Calculated properties

Q: What does r2SCAN give for Ti3IrSe6 (space group No. 148)?
A: The shear modulus is 53.2 GPa, the Young's modulus is 130 GPa, the Poisson ratio is 0.23, the density is 6.82 g/cm³, the hydrostatic bulk modulus is 79.2 GPa and the universal anisotropy index is 0.12.